Compound	System	Theory	Remark	Change in the electron barrier on polarization switching (pointing away from the electrode minus toward it) [eV]
short-circuited metal-ferroelectric-metal capacitor with (001)-oriented Pca21 Hf0.5Zr0.5O2 and RuAl(110) electrodes	8 cation planes thick, ordered alloy, CsCl-type RuAl strained to fit the film, abrupt single-domain model, polarization counted from cubic fluorite, with 1/2 O added for each outermost cation at its top interface, at the bottom electrode	TASK on r²SCAN+rVV10 geometries	the same calculation in r2SCAN+rVV10 missed its lab check; includes any change in the interface's bonding	-0.10
a shorted capacitor of wurtzite Al0.67Sc0.33N (0001) between Ti-ended TiN(111) electrodes	8 cation planes thick, ordered alloy with zigzag chains of the rarer cation, rock-salt TiN strained to fit the film, abrupt single-domain model, with Al in place of all the outermost cations at its top interface, at the bottom electrode	RPBE on r²SCAN+rVV10 geometries	the same calculation in r2SCAN+rVV10 missed its lab check; the electrode is strained by up to 5.6%; includes any change in the interface's bonding	-1.15
w-Al0.67Sc0.33N(0001) capacitor (Mo(110) electrodes, shorted, V = 0)	8 cation planes thick, ordered alloy with zigzag chains of the rarer cation, bcc Mo strained to fit the film, single domain, with Ti in place of the metal of the electrode's first plane at its top interface, at the top electrode	LDA on r²SCAN+rVV10 geometries	the same calculation in r2SCAN+rVV10 missed its lab check; an interface reacted; includes any change in the interface's bonding	-0.26